DFT results

r²SCAN+rVV10 run on YPt3(111)/LaCd(111) junction finished: work of separation = 3.20 J/m², shortest distance across = 2.76 Å, contact potential = 0.486 eV
r²SCAN+rVV10 run on NiAs(10-11)/NiSi(001) junction finished: work of separation = 2.97 J/m², shortest distance across = 2.23 Å, contact potential = 0.00546 eV